* H_i near the a-HfO<sub>2</sub>/1L-WSe<sub>2</sub> interface, depth of 5.6 Å in amorphous HfO<sub>2</sub> from interface 2, 1 O neighbor(s) in charge state +1, 3 Hf neighbor(s) in charge state -1: HSE06+D3(BJ) (remark: one site in one model; one charge is only metastable; this method missed its lab check; includes rebonding) frozen-geometry 0 → -1 transition level above the valence-band top of monolayer WSe<sub>2</sub> 1.99 eV, reorganisation energy released in charge state -1 after vertical charge transition from 0 2.23 eV, offset ΔQ of the potential energy minima in the configuration coordinate diagram, 0/-1 15.4 amu^½ Å